According to PBE0-D3(BJ)/SMD//B3LYP-D4 with no outer waters, the aqueous conversion of [TaO(C6H5O7)(OH)2]²⁻ (distorted octahedral, singlet, ligand bound by 1 alcohol O and 2 carboxyl O, protonated at carboxyl O) to [Ta(C6H4O7)(OH)3(H2O)]²⁻ (pentagonal bipyramidal, singlet, ligand bound by 1 alcohol O and 2 carboxyl O) (balanced by liquid water; ligand, in any protonation state: citrate) (remark: not checked against measurements) has a standard free energy change ΔG° at 25 °C of 35.0 kJ mol⁻¹. According to ωB97M-V/SMD//B3LYP-D4 with no outer waters, the aqueous conversion of [Y(C2O4)2(H2O)4]⁻ (dodecahedral, singlet, ligand bound by 4 carboxyl O) to [Y(C2O4)2(H2O)5]⁻ (capped square antiprismatic, singlet, ligand bound by 4 carboxyl O) (balanced by liquid water; ligand, in any protonation state: oxalate) (remark: not checked against measurements) has a standard free energy change ΔG° at 25 °C of 19.3 kJ mol⁻¹.